1. Ca2Pd3O5 in P42/nmc: DFT (r2SCAN) density 6.57 g/cm³, energy above competing phases 73 meV/atom, cohesive energy 4.72 eV/atom
2. monoclinic AsSBr in P21/c, no. 14: HSE06+D3 net moment 0.00 μB/atom
3. monoclinic InGaTe3 in Cc, no. 9: hybrid DFT (HSE06) net moment 0.00 μB/atom
4. hexagonal Ta2WN3 in P-62m, no. 189: DFT (r2SCAN) energy of formation -1.00 eV/atom